Q: What does ωB97M-V//r²SCAN+rVV10 give for the etch step (*Si)2(*SiH)SiF + HF(g) + NH3(g) → (*Si)2SiF2 + *SiH2 + NH3(g) (HF breaking the Si-Si dimer bond, with NH3 as the proton's relay) on Si(100)(2×1)-H, one H atop each dimer atom (1.18 nm² surface cell) (remark: r2SCAN+rVV10 missed its lab check on barriers; a higher saddle may lie on the way; the saddle covers only a later part of the step)?
A: The intrinsic activation energy (relative to the adsorbed reactant) is 0.47 eV and the relative energy of the transition state, with the separated reactants as zero is -0.46 eV.

Q: What does r²SCAN+rVV10 give for the etch step (*Ge)2(*GeH)SiH + Cl2(g) → (*Ge)2SiHCl + *GeHCl (Cl2 breaking the Si-Ge dimer bond) on (100)-(2×1) Si₀.₅Ge₀.₅ with one H on each dimer atom (bonded neighbors of one Si in the initial state: H (1.49 Å), Ge (2.38 Å), Ge (2.39 Å), Ge (2.44 Å), lateral cell area 1.22 nm²) (remark: this method missed its lab check on barriers; a lower path may exist; one random arrangement of the alloy)?
A: The intrinsic activation energy (relative to the adsorbed reactant) is 0.29 eV, the relative energy of the transition state, with the separated reactants as zero is 0.05 eV, the reverse barrier is 3.25 eV and the overall barrier (largest rise from any state to a later one) is 0.29 eV.

Task: estimate the HSE06-D3(BJ)//r²SCAN+rVV10 with a ωB97M-V cluster correction result for the etch step (*O)2SiF2 + PF3(g) → (*O)SiF3 + *OPF2 (PF3 breaking the Si-O back bond) on geminal-silanol-terminated α-quartz SiO₂(0001) (9.7 OH nm⁻²) (1.44 nm² surface cell) (remark: r2SCAN+rVV10 missed its lab check on barriers).
Answer: energy barrier from the adsorbed reactants to the transition state 3.23 eV, transition-state energy minus the sum of the isolated reactant energies 3.00 eV, reverse barrier 1.23 eV and overall energy barrier (largest rise from any state to a later one) 3.23 eV

Task: estimate the r²SCAN+rVV10 result for the ligand transfer F* + Al(CH3)3 → CH3* + AlF(CH3)2, which hands CH3 to a top Ca atom (originally bonded to 7 F) on CaF₂(111) (1.52 nm² surface cell) (remark: this method missed its lab check on barriers; no saddle was found; the barrier may be largely the molecule's release from another site; the ligand ends on another atom).
Answer: intrinsic activation energy (relative to the adsorbed reactant) 2.67 eV

Task: estimate the rev-vdW-DF2//r²SCAN+rVV10 result for the etch step (*Ge)2(*GeH)GeH + H2O(g) + NH3(g) → (*Ge)2(*GeH)Ge(OH) + H2(g) + NH3(g) (H2O replacing H, with NH3 as the proton's relay) on dimerized Ge(100)-(2×1) with one terminal Ge-H bond per dimer atom (1.28 nm² surface cell) (remark: r2SCAN+rVV10 missed its lab check on barriers).
Answer: energy barrier from the adsorbed reactants to the transition state 1.26 eV, transition-state energy minus the sum of the isolated reactant energies 0.61 eV, reverse barrier from the adsorbed products 1.09 eV and overall E_a (max. rise from any state to a later one, incl. desorption) 1.26 eV

Task: estimate the RPBE//r²SCAN+rVV10 result for the reaction BuNH2 → C4H10N* + H* (by C-H scission; BuNH2 = butylamine) on bare (110) face of tungsten (1.13 nm² supercell) (remark: r2SCAN+rVV10 missed its lab check on barriers).
Answer: E_a from the adsorbed state 0.87 eV and transition-state level, with the zero of energy at the separated reactants 0.40 eV

Task: estimate the ωB97M-V//r²SCAN+rVV10 result for the reaction OH* + CF3COOH → O2CCF3* + H2O (surface group's replacement) on hydroxylated anatase TiO₂(001) (4.7 terminal OH nm⁻²) (1.28 nm² surface cell) (remark: not checked against measurements; a higher saddle may lie on the way; the saddle covers only a later part of the step).
Answer: activation barrier from the adsorbed state 0.04 eV, ΔE‡ measured from the infinitely separated reactants -0.81 eV, reverse barrier from the adsorbed products 0.00 eV and effective energy barrier including the desorption step (largest climb from any state to any later state) 0.73 eV

Q: What does optB88-vdW//r²SCAN+rVV10 give for the reaction O-H* + MoO2Br2 → O-MoOBr2(OH)* on amorphous Ta₂O₅ surface with an OH density of 4.7 nm⁻² (1.27 nm² supercell) (remark: r2SCAN+rVV10 missed its lab check on barriers; a higher saddle may lie on the way; includes a surface proton's move; one patch of a glass that a learned potential made; other bonds change too; the slab has a lower form)?
A: The E_a from the adsorbed state is 0.18 eV.

Task: estimate the RPBE//r²SCAN+rVV10 result for the reaction SiH2Cl* → SiH2* + Cl* (further dissociation; following SiH2Cl2 → SiH2Cl* + Cl*; the grafted Si is bonded to three Mo of the surface) on Mo(110) surface, no adsorbates or surface termination groups (1.12 nm² surface cell) (remark: not checked against measurements).
Answer: activation energy E_a 0.33 eV and reverse barrier 0.50 eV

Task: estimate the r²SCAN+rVV10 result for the reaction C8H17S* → C8H17* + S* at a full inhibitor layer of 1-octanethiol (bound by OctSH → C8H17S* + ½ H2; 6.1 per nm²) on bare (111) face of copper (1.48 nm² supercell) (remark: this method missed its lab check on layers' densities and losses).
Answer: reaction barrier 1.56 eV

Task: estimate the r²SCAN+rVV10 result for the reaction toluidine → C7H8N* + H* (by C-H scission, on the surface's metal atoms; toluidine = p-toluidine) on clean TiN(100) surface (1.16 nm² supercell) (remark: this method missed its lab check on barriers).
Answer: E_a from the adsorbed state 1.55 eV and transition-state level, with the zero of energy at the separated reactants 0.03 eV

Task: estimate the HSE06-D3(BJ)//r²SCAN+rVV10 result for the reaction MoOF5* + H2 → MoHF5(OH)* on amorphous Al2O3 with 7.2 OH per nm², carrying the product of MoF6 → MoF5* + F* (with one of the surface's O pulled off it and onto the Mo in the product's settled form, so that the unit has no bond to the surface) (1.11 nm² supercell) (remark: not checked against measurements; one patch of a glass that a learned potential made; the precursor's own reaction is doubtful; the slab has a lower form).
Answer: E_a from the adsorbed state 2.43 eV, transition-state level, with the zero of energy at the separated reactants 2.31 eV and final-state energy with products adsorbed, relative to reactants at infinite separation 1.18 eV

Q: What does r²SCAN+rVV10 give for the etch step (*N)2SiF2 + HF(g) + NH3(g) → (*N)SiF3 + *NH + NH3(g) (HF breaking the Si-N back bond, with NH3 as the proton's relay; once the site has reacted with 1 HF) on β-Si3N4(10-10) with 4.5 NH2 and 4.5 NH per nm² (1.32 nm² cell) (remark: this method missed its lab check on barriers; a higher saddle may lie on the way; a lower path may exist; the saddle covers only part of the step)?
A: The intrinsic activation energy (relative to the adsorbed reactant) is 1.02 eV, the relative energy of the transition state, with the separated reactants as zero is -0.45 eV and the reverse barrier from the adsorbed products is 1.09 eV.

Task: estimate the rev-vdW-DF2//r²SCAN+rVV10 result for the reaction MoOF4 → MoOF3* + F* on amorphous HfO2 with 6.7 OH per nm² (1.19 nm² cell) (remark: r2SCAN+rVV10 missed its lab check on barriers; a higher saddle may lie on the way; includes a rearrangement of the surface; one patch of a glass that a learned potential made; other bonds change too; the adsorbed molecule has a nearly broken bond).
Answer: E_a from the adsorbed state 0.90 eV

Task: estimate the RPBE//r²SCAN+rVV10 result for the etch step *OH + *OH → *O + H2O(g) (H2O forming from OH and a neighbouring OH; once the site has reacted with 2 HF) on tetragonal SrTiO₃(001) (clean, SrO-terminated) (1.21 nm² surface cell) (remark: not checked against measurements; the initial surface may have a lower form).
Answer: energy barrier 0.79 eV and backward barrier from an intermediate 0.05 eV

Q: What does r²SCAN+rVV10 give for the reaction CH3Cl(g) → CH3* + Cl* (dissociative adsorption) at two neighbouring top atoms (bare Si and bare Si) on otherwise H-passivated 4H-SiC(0001) (0.98 nm² surface cell) (remark: this method missed its lab check on barriers; a spin crossing wasn't calculated)?
A: The activation barrier from the adsorbed state is 0.23 eV, the reverse barrier is 4.84 eV and the overall energy barrier (largest rise from any state to a later one) is 0.23 eV.

Q: What does RPBE//r²SCAN+rVV10 give for the etch step HCl(g) → Cl (on 1 Ir) + H (on 1 Ir) (HCl breaking its H-Cl bond) on Ir(111) at zero adsorbate coverage (1.02 nm² surface cell) (remark: not checked against measurements)?
A: The intrinsic activation energy (relative to the adsorbed reactant) is 0.07 eV, the relative energy of the transition state, with the separated reactants as zero is 0.34 eV, the reverse barrier is 0.76 eV and the overall barrier (largest rise from any state to a later one) is 0.34 eV.

Task: estimate the RPBE//r²SCAN+rVV10 result for the etch step *PtF3 + *F → PtF4(g) (the Pt is an adatom, and takes F from the terrace) on Pt(111) with a terrace F density of 8.4 per nm² (1.07 nm² surface cell) (remark: not checked against measurements; a higher saddle may lie on the way; its electronic state is in doubt).
Answer: energy barrier 0.50 eV